First-principles data

HSE06 on r2SCAN geometries gives BAs (F-43m) with Zn on 3.12% of the B sites (1.1×10²¹ cm⁻³) (periodic array of neutral dopants, at the undoped r2SCAN lattice, no spin-orbit coupling) (remark: not checked against measurements) a number of mobile holes per impurity atom of 1 and a calculated forbidden energy gap of the dopant-free host of 1.825 eV.
GGA-PBEsol gives a single Mg adatom on TiN(111), with a full layer of NH in the places of the next N (unreacted with the surface) (remark: the same calculation in r2SCAN+rVV10 missed its lab check; an idealized termination) an adsorption energy relative to the isolated gas-phase atom (positive = exothermic) of 1.61 eV.
r2SCAN+rVV10 predicts that a bilayer of MoSiGeN4 (N-Ge-N-Mo-N-Si-N from the bottom) on MoSiGeN4 (N-Si-N-Mo-N-Ge-N from the bottom) in AbBcBbA BaAcAaB stacking (sites lettered from the bottom, anions in capitals) (remark: not checked against measurements) has a vertical separation between the closest atomic planes of neighboring layers of 2.778 Å, an interlayer shear mode frequency in the rigid-layer approximation of 23.0 cm-1 and a rigid-layer breathing mode frequency of 34.8 cm-1.
LDA predicts that Li-Sc codoped zincblende ZnO with 16.7% and 16.7% of the cations replaced, respectively (stress-free, one quasi-random Zn32Li8Sc8O48 cell) (remark: not checked against measurements) has a cell parameter a of 4.504 Å.
r2SCAN+rVV10//rev-vdW-DF2 gives the reaction HI* → H* + I* on Mo(110) precovered with 2.3 (Cp) per nm² (1.75 nm² cell) (remark: not checked against measurements) an energy change of the surface reaction, each species adsorbed on its own of -2.82 eV.
PBEsol on rescaled r2SCAN geometries predicts that a chlorine interstitial in Pd$_2$Si in P-62m, hexagonal (most stable site, Cl next to 9 Pd and 2 Si, host Si displaced off the lattice sites, Cl taken from HCl with release of H2) (remark: not checked against measurements) has an E$_{sol}$ (no ZPE) of 3.46 eV and a dissolution energy with r2SCAN zero-point correction of 3.44 eV.
r2SCAN + a Boltzmann size-effect model gives BePd$_3$ in Cmcm, orthorhombic ((111) top surface, current in that plane and perpendicular to [1-10], single crystal with fully diffuse surfaces) (remark: not checked against measurements; its bulk resistivity comes from a calculation that missed its lab check) a resistivity of a 5 nm wide square wire at 295 K of 32.6 μΩ-cm, a resistivity of a 10 nm wide square wire at 295 K of 20.8 μΩ-cm and a resistivity of a 20 nm wide square wire at 295 K of 14.4 μΩ-cm.
r2SCAN on HSE06 geometries gives the yttrium–lanthanum complex ($\mathrm{Y_{Hf}}$–$\mathrm{La_{Hf}}$) in zircon-type HfSiO$_4$ (charge 0, spin 1, about C1 symmetry, nucleus: O with 1 Si at 1.62 Å, 1 Hf at 2.15 Å and 1 Y at 2.60 Å, 6.67 Å from the atom with the most spin) (remark: the defect's images may have set the spin's place; in a test radical the isotropic part was over 25% off the all-electron value) an isotropic hyperfine parameter a for ¹⁷O of -23.0 MHz and an anisotropic part b of the ¹⁷O hyperfine interaction (A∥ = a$_{iso}$ + 2b) of -30.0 MHz.
r²SCAN predicts that a rhodium dopant on a silicon site in IrSi in Pnma, orthorhombic (rich limits set by the pure elements or spontaneous vacancies, ignoring other compounds) (remark: not checked against measurements) has a defect formation energy of dissolved Rh, Ir-rich chemical potentials, bulk Rh reference of 1.72 eV and a defect formation energy of dissolved Rh, Si-rich chemical potentials, bulk Rh reference of 3.18 eV.
RPBE on rescaled r2SCAN geometries gives a free-standing (010) nanofilm (thickness 1.38 nm) of PdSi in Pnma, orthorhombic (8 atomic layers, 300 K, current along [001]) (remark: not checked against measurements) a Sharvin conductance per unit width of 5.31 G₀/nm, a ballistic conductance per unit cross-sectional area of 0.294 ×10¹⁵ S/m², an area-normalized ballistic conductance relative to bulk of 0.667 and a σ/σ$_{bulk}$ in the constant relaxation time approximation with τ = τ$_{bulk}$ of 0.359.
PBEsol on r2SCAN geometries predicts that an extra Zn atom in amorphous W2C (relaxed from the largest voids, mean over sites) (remark: not checked against measurements; a learned potential made the glass; the glass settled further at some sites) has a solution energy with bulk zinc as the reference state of 1.00 eV.
HSE predicts that an O vacancy near the interface of SiO$_2$ with the polar basal-plane faces of 4H-SiC, model 3 (2.7 Å into the amorphous SiO2 from interface 1, the Si face, (0001), of 4H-SiC against SiO2, at a site bonded to 2 Si) (remark: one site in one model; shallow levels aren't counted) has a lowest-formation-energy charge state with the Fermi level at the valence band edge of 4H-SiC of 2 e and an equilibrium defect charge with E$_F$ aligned to the bottom of the conduction band of 4H-SiC of 0.00 e.
r²SCAN gives (Al, V)-codoped t-HfO$_2$ (P42/nmc) with dopants on 9.38% and 9.38% of cation sites, respectively (stress-free, one quasi-random Hf26Al3V3O64 cell) (remark: not checked against measurements; the tetragonal cell is distorted, and is tetragonal only on average) an average high-frequency dielectric constant ε$_∞$ of 4.78.
r²SCAN gives an O atom (bonded to 2 In and 1 Ga; 2.79 Å from the defect) at an O vacancy (charge 0; the missing O was bonded to 2 In and 1 Ga; nearest metals Ga at 1.5 Å, In at 1.9 Å, In at 2.4 Å, In at 3.2 Å and Ga at 3.3 Å) in amorphous InGaO_x (In/Ga = 2/1) (remark: such values missed their lab check; a learned potential made the glass) a nuclear quadrupole coupling constant C_Q of ¹⁷O of 5.30 MHz and a η (EFG) of 0.58.
HISS gives Ge on Ga's site with added H near the interface of Si3N4 on the polar faces of GaN (3.2 Å into the GaN from interface 1, the Ga face, (0001), of GaN against Si3N4) (remark: one site in one model; the passivant doesn't stay bonded at the defect; its depth differs with its charge; not checked against measurements) an energy released on binding a free H atom, with the defect in charge state +1 both before and after of 0.69 eV.
GGA-PBEsol gives diffusion of Ru along the fcc Cu Σ5 (210)[001] symmetric tilt GB (remark: the same calculation in r2SCAN missed its lab check) an energy barrier for migration along [001] of the pair formed by Ru on a Cu site and a Cu vacancy of 0.68 eV, an energy barrier for migration along [1-20] of the pair formed by Ru on a Cu site and a Cu vacancy of 0.86 eV, a barrier to ruthenium migration by an interstitial or interstitialcy mechanism along [001] of 1.24 eV and a barrier to ruthenium migration by an interstitial or interstitialcy mechanism along [1-20] of 1.57 eV.
RPBE ΔSCF on r2SCAN+rVV10 geometries gives a Ru atom (bonded to 6 C, and to 4 Ir of the surface) of intact adsorbed RuCp2 on bare Ir(111) (coverage 0.98 per nm²) (remark: not checked against measurements; partly dissociated, with a bond stretched by over 18%; at best metastable, as a reacted form is lower; less sure for a transition metal in a compound) a core-level Ru 3d5/2 binding-energy shift (relative to Ru bonded to 10 C in gaseous RuCp2, after adding the adsorbate-free surface's work function) of -0.41 eV.
r2SCAN+rVV10 predicts that SiHCl$_3$ adsorbed on Ge(100)-(2×1) with one OH and one H per dimer, all OH on the same side of the row (coverage 0.78 per nm², intact) (remark: at best metastable, as a reacted form is lower in r2SCAN+rVV10) has a distortion energy of the surface on adsorption of 0.22 eV, a deformation energy of the adsorbate of 0.98 eV, an adsorbate-surface interaction energy E$_{int}$ at the adsorbed geometry of -1.72 eV, a non-local van der Waals contribution to the adsorption energy of -0.37 eV, a zero-point vibrational energy difference upon adsorption of 0.02 eV and a highest harmonic vibrational frequency of the adsorbate of 2247 cm-1.
RPBE on r2SCAN geometries gives lithium diffusion via vacancies in ZrB$_2$ in P6/mmm, hexagonal (on Zr's site, paired with a vacancy of Zr, rich limits set by the pure elements or spontaneous vacancies, ignoring other compounds) (remark: the same calculation in r2SCAN missed its lab check; may not be converged with the cell's size; a lower, disordered structure isn't counted; diffusion in real samples may be far faster) a Q with thermal equilibrium vacancies (Zr-rich limit) of 9.78 eV and a Q with thermal equilibrium vacancies (B-rich limit) of 6.79 eV.
r2SCAN-D4//ωB97X-D3(BJ) predicts that the reactant-side complex (gas-phase ligand exchange, GaH$_2$(C$_2$H$_5$) + BH$_3$ → GaH$_3$ + BH$_2$CH$_2$CH$_3$) (singlet) (remark: not checked against measurements) has a H(298 K) − ΣH(free reactants, 298 K) of -162.3 kJ/mol.
r2SCAN on r2SCAN+rVV10 geometries gives a C atom (bonded to O and Co; one of 5 alike) of intact adsorbed dicobalt hexacarbonyl tert-butylacetylene on clean (-111)-oriented monoclinic ZrO$_2$ surface (coverage 0.75 per nm²) (remark: at best metastable, as a reacted form is lower) a Bader charge on C in the ground state of 1.01 e and a max–min spread in initial-state C 1s chemical shifts among like atoms of 0.49 eV.
RPBE//rev-vdW-DF2 gives the reaction Nb(CH3)3Cl2* → Nb(CH3)3Cl* + Cl* on Si-terminated NbSi2(10-12) precovered with 13.7 Si per nm² (1.53 nm² cell) (remark: an adsorbed state may be short-lived; a ligand has nearly left the adsorbed molecule; the layer has a lower arrangement that the search missed; the barrier may be too high, as the path starts above the reactants' lowest state; the reactant is unbound in this method, so this means little) an activation energy from the adsorbed reactant of 1.07 eV.
r²SCAN gives silver diffusion via vacancies in TiRu in Pm-3m, cubic (on Ru's site, paired with a vacancy of Ru) (remark: not checked against measurements; an upper bound; activation energies built on it missed their lab check) an E$_m$ (3D) of 4.00 eV and a maximum saddle-point energy of the dopant-moving jumps, with the lowest dopant–vacancy pair as zero of 3.38 eV.
r²SCAN predicts that Sr,Nb:HfO$_2$, orthorhombic Pbcn, 3.12% Sr + 6.25% Nb on cation sites (stress-free, one quasi-random Hf29Nb2SrO64 cell) (remark: not checked against measurements) has a minimum pseudocubic lattice parameter of 4.915 Å, an intermediate edge length of the pseudocubic cell of 5.228 Å and a max(a$_{pc}$, b$_{pc}$, c$_{pc}$) of 5.754 Å.
PBEsol at r2SCAN's lattice gives the vacancy–nitrogen complex ($\mathrm{V_{O}}$–$\mathrm{N_{O}}$) in cubic Y$_2$O$_3$ in Ia-3, cubic (charge -1, C1 symmetry) an interatomic distance d_N–Y from the defect N, averaged over 3 adjacent Y atoms of 2.226 Å.
CCSD(T)//ωB97X-D3(BJ) gives the vapor-phase conversion of InCl$_3$ and BBr$_3$ into InBrCl$_2$ and BBr$_2$Cl by exchange of ligands (remark: not checked against measurements; its basis overbinds saddles with such heavy atoms, so the barrier is probably too low) a 298 K enthalpy of the transition structure for elementary step 2 of 2 on the singlet PES relative to infinitely separated reactants of -39.4 kJ/mol.
optB88-vdW//rev-vdW-DF2 gives the reaction Ti(CH3)Cp2* → Ti(CH3)(Cp)* + (Cp)* on Si/Ti-terminated C54-TiSi2(131) (axes a < b < c) (remark: this method puts whole depositions too far uphill; an adsorbate's ring lies on the surface, and has nearly left its metal) an energy change of the surface reaction, each species adsorbed on its own of -1.46 eV.
LDA on r2SCAN+rVV10 geometries gives a shorted MFM stack of RuAl(110)/o-Hf$_{0.5}$Zr$_{0.5}$O$_2$(001) (Pca21)/RuAl(110) (8 cation planes thick, ordered alloy, CsCl-type RuAl strained to fit the film, abrupt single-domain model, polarization counted from cubic fluorite, with 1/2 H added for each outermost cation at its top interface, polarized away from the top interface) (remark: not checked against measurements; includes any change in the interface's reconstruction) an energy of hydrogenating the interface from its stoichiometric state, referenced to H$_2$ at 0 K, uncorrected of -0.84 eV per H added.
r2SCAN molecular dynamics gives one impact of a neutral 50 eV Ar atom on clean W(110) (incident at 75° from the normal, on a line that passes 1.83 Å from W at the top and 1.43 Å from W at the top, slab at 0 K, depths below the host's highest atom, negative above it) (remark: one trajectory, not a mean) a total kinetic energy of the slab atoms after 25.9 fs of 0.00 eV, a total kinetic energy of the slab atoms after 30.1 fs of 0.00 eV, a total kinetic energy of the slab atoms after 63.9 fs of 0.05 eV, a total kinetic energy of the slab atoms after 78.6 fs of 0.29 eV, a total kinetic energy of the slab atoms after 89.9 fs of 0.48 eV and a total kinetic energy of the slab atoms after 119.6 fs of 0.26 eV.
rev-vdW-DF2 gives a supported Nb_3 cluster on bare GaN(10-10) (lowest form found, unreacted with the surface) (remark: the same calculation in r2SCAN+rVV10 missed its lab check; the program warned about an electronic state; the flat form isn't level) an average energy per atom needed to remove all atoms of the cluster from the surface to vacuum as free atoms of 5.71 eV.
TASK on r2SCAN geometries gives Al-doped ZnSe (F-43m, 6.9×10²⁰ cm⁻³, 3.12% of Zn sites substituted) (periodic array of neutral dopants, at the undoped r2SCAN lattice, no spin-orbit coupling) (remark: not checked against measurements; the sampled k-points may miss some valleys) an E$_F$ − E$_C$ (undoped host with the same number of electrons in jellium) of 1.044 eV.
r2SCAN+rVV10//rev-vdW-DF2 predicts that CH$_3$CH(CH$_3$)OH* → CH$_3$CH(CH$_2$)OH* + H* on Cp-precovered Rh(111) (1.9 Cp/nm²) (1.57 nm² cell) (remark: the same calculation in rev-vdW-DF2 missed its lab check on clean surfaces' barriers; the slab's lower magnetic state isn't used) has an activation energy from the adsorbed reactant of 0.64 eV.